First-principles data

Formula & Case & Functional & ΔE$_{vac}$ (adsorbate-covered minus adsorbate-free surface) [eV] \\
\hline
clean GaAs(110) surface & intact adsorbed TiCl4, areal coverage of 0.74 per square nanometer & r2SCAN on r2SCAN+rVV10 geometries & 0.43 \\